Computed values

Within r2SCAN+rVV10, ZnBe2Se3 (space group C2) is found to have a volumetric mass density of 4.74 g cm⁻³, an energy above the convex hull of competing phases of 13 meV/atom and a cohesive energy of the solid of 3.82 eV atom⁻¹.
Al3 Nb1 O6 (space group No. 15) (spin-unpolarized) was studied in DFT-r2SCAN, where its volumetric mass density equals 4.51 g cm⁻³ and its cohesive energy of the solid equals 6.50 eV atom⁻¹.
O6 Sc2 V3 (space group No. 62) was studied in r2SCAN+U, where its volumetric mass density equals 4.63 g cm⁻³ and its energy above the convex hull of competing phases equals 65 meV/atom.
Within DFT-r2SCAN, Co2 Ga3 (space group No. 139) is found to have a volumetric mass density of 7.81 g cm⁻³, an energy above the convex hull of competing phases of 87 meV/atom, a cohesive energy of the solid of 3.70 eV atom⁻¹ and a DOS at E_F of 0.39 per eV per atom.
La2 O12 Re4 Sr1 (space group No. 6) was studied in r2SCANh, where its volumetric mass density equals 8.88 g cm⁻³ and its energy above the convex hull of competing phases equals 95 meV/atom.
CsCl-type ScAu was studied in DFT-r2SCAN, where its volumetric mass density equals 10.37 g cm⁻³, its cohesive energy of the solid equals 4.58 eV atom⁻¹ and its DOS at E_F equals 0.587 per eV per atom.
ZrO(C2O4) (space group P-1) was studied in r2SCAN+rVV10, where its volumetric mass density equals 3.26 g cm⁻³, its energy above the convex hull of competing phases equals 133 meV/atom and its cohesive energy of the solid equals 6.53 eV atom⁻¹.
Within DFT-r2SCAN, N3 Nb1 Zr2 (space group No. 160) is found to have a volumetric mass density of 7.60 g cm⁻³, an energy above the convex hull of competing phases of 49 meV/atom, a cohesive energy of the solid of 7.06 eV atom⁻¹ and a DOS at E_F of 0.07 per eV per atom.
B2 Ca1 O6 Te1 (space group No. 163) was studied in DFT-r2SCAN, where its volumetric mass density equals 4.00 g cm⁻³, its energy above the convex hull of competing phases equals 121 meV/atom and its cohesive energy of the solid equals 5.64 eV atom⁻¹.
Within r2SCAN+rVV10, defect chalcopyrite ZnGa2Se4 (space group I-4) is found to have a volumetric mass density of 5.21 g cm⁻³, an energy above the convex hull of competing phases of -28 meV/atom and a cohesive energy of the solid of 3.41 eV atom⁻¹. As measured, it has a density of 5.21 g/cm³ (defect chalcopyrite, structure uncertain).
Within r2SCAN+rVV10, Al1 Bi2 Cu1 S5 (space group No. 71) is found to have a volumetric mass density of 5.37 g cm⁻³, an energy above the convex hull of competing phases of 300 meV/atom, a cohesive energy of the solid of 3.53 eV atom⁻¹ and a DOS at E_F of 0.17 per eV per atom.
Within r2SCAN+rVV10, PdTe4 (space group C2/c) is found to have a volumetric mass density of 6.71 g cm⁻³, an energy above the convex hull of competing phases of 163 meV/atom, a cohesive energy of the solid of 2.94 eV atom⁻¹ and a DOS at E_F of 0.58 per eV per atom.
O6 Ru1 Si1 (space group No. 2) was studied in r2SCAN+rVV10, where its volumetric mass density equals 3.61 g cm⁻³, its energy above the convex hull of competing phases equals 68 meV/atom and its cohesive energy of the solid equals 5.14 eV atom⁻¹.
Within r2SCAN+rVV10, GaO (space group Pbca) is found to have a volumetric mass density of 5.04 g cm⁻³, an energy above the convex hull of competing phases of -7 meV/atom and a cohesive energy of the solid of 4.74 eV atom⁻¹.
Mn1 O4 Zn2 (space group No. 74) was studied in r2SCAN+U+rVV10, where its volumetric mass density equals 5.76 g cm⁻³.
Within DFT-r2SCAN, Al1 O5 Sc1 Ti1 (space group No. 58) is found to have a volumetric mass density of 3.17 g cm⁻³ and a cohesive energy of the solid of 6.75 eV atom⁻¹.